Calculated properties

crystal & space group & functional & mean intraband plasma frequency [eV] \\
\hline
Ni$_2$CaGe$_2$ & I4/mmm & r²SCAN, from the Fermi surface & 5.27 \\
WScSi & P-62m & r²SCAN, from the Fermi surface & 2.51 \\
Al$_6$Mo & Cmcm & r²SCAN, from the Fermi surface & 3.31 \\
Al$_{16}$Co$_7$Ti$_6$ & Fm-3m & r²SCAN, from the Fermi surface & 1.69 \\
Ir$_2$La & Fd-3m & r²SCAN, from the Fermi surface & 2.51 \\
Al$_3$NiTi$_2$ & P6$_3$/mmc & r²SCAN, from the Fermi surface & 2.47 \\
Al$_6$CrHf & P4/mmm & r²SCAN, from the Fermi surface & 3.66 \\
Hf$_6$ScN$_8$ & Fm-3m & r²SCAN, from the Fermi surface & 5.43 \\
B19 RhMo & Pmma & r²SCAN, from the Fermi surface & 6.96 \\
nickel digermanide (NiGe$_2$) & Cmce & r²SCAN, from the Fermi surface & 5.18 \\
Rh$_{12}$Ca$_2$Si$_7$ & P-6 & r²SCAN, from the Fermi surface & 1.96 \\
Ga$_3$ZnNi$_4$ & R3 & r²SCAN, from the Fermi surface & 4.58 \\
Al$_7$Ta$_4$Zr$_2$ & R-3m & r²SCAN, from the Fermi surface & 3.09 \\
Mo$_2$V$_2$C$_3$ & C2/m & r²SCAN, from the Fermi surface & 4.22 \\
Ir$_2$MnTa & P4/mmm & r²SCAN, from the Fermi surface & 4.14 \\
W$_3$Sc$_2$Si$_4$ & Pnma & r²SCAN, from the Fermi surface & 1.21 \\
FeGa2Al6 & I4/mmm & r²SCAN, from the Fermi surface & 6.21 \\
FeIr3 & Pm-3m & r²SCAN, from the Fermi surface & 5.08 \\
Ir$_3$Mn & P6$_3$/mmc & r²SCAN, from the Fermi surface & 3.12 \\
WZrSi & Pnma & r²SCAN, from the Fermi surface & 3.16 \\
Zr$_2$LuN$_3$ & Immm & r²SCAN, from the Fermi surface & 6.75 \\
LaGaAl & I41md & r²SCAN, from the Fermi surface & 3.70 \\
B2 CuY & - & r²SCAN, from the Fermi surface & 5.36 \\
Fe2Co3Ga & P-3m1 & r²SCAN, from the Fermi surface & 5.32 \\